{"formula": "CaSbO2Cl", "sg": "#11", "xc": "TASK", "hole eff. mass (directional harmonic avg.) [m0]": 1.363}
{"formula": "Na2LaO6I", "sg": "#148", "xc": "PBEsol", "hole eff. mass (directional harmonic avg.) [m0]": 2.000, "isotropic shear modulus μ (Hill approximation) [GPa]": 49.22, "VRH Young's modulus [GPa]": 125.5, "C11 [GPa]": 166.5, "C12 [GPa]": 57.07}
{"formula": "Zn2OS", "sg": "#122", "xc": "LDA", "hole eff. mass (directional harmonic avg.) [m0]": 0.407}
{"formula": "Al4O4I3Br", "sg": "#8", "xc": "rVV10", "hole eff. mass (directional harmonic avg.) [m0]": 0.414}
{"formula": "AuAgF6 (gold silver fluoride)", "sg": "#149", "xc": "PBEsol", "remark": "doubtful", "hole eff. mass (directional harmonic avg.) [m0]": 1.085}
{"formula": "MgIn2HfO6 (magnesium indium hafnium oxide)", "sg": "#146", "xc": "LDA", "remark": "doubtful", "hole eff. mass (directional harmonic avg.) [m0]": 2.540}
{"formula": "K2Pd2PtTe4 (potassium palladium platinum telluride)", "sg": "#12", "xc": "r²SCAN+rVV10+SOC", "hole eff. mass (directional harmonic avg.) [m0]": 0.543}
{"formula": "RbLiZn3O4 (rubidium lithium zinc oxide)", "sg": "#8", "xc": "LDA", "hole eff. mass (directional harmonic avg.) [m0]": 0.903}
{"formula": "CaTlSeBr", "sg": "#160", "xc": "r²SCAN+rVV10", "hole eff. mass (directional harmonic avg.) [m0]": 0.544}
{"formula": "SnPb2ZnSeTe3", "sg": "Pm", "xc": "TASK", "hole eff. mass (directional harmonic avg.) [m0]": 0.227}
{"formula": "Cd6S3Se2Te", "sg": "#115", "xc": "r2SCAN", "remark": "doubtful", "hole eff. mass (directional harmonic avg.) [m0]": 0.618}
{"formula": "HfZrSn2O8 (hafnium zirconium tin oxide)", "sg": "#5", "xc": "r2SCAN", "hole eff. mass (directional harmonic avg.) [m0]": 2.161, "max. Γ phonon freq. (computed cell) [cm-1]": 734.7, "ZrSnO4–HfSnO4 mixing energy (C2/c endmembers as reference) [meV/atom]": 0.197}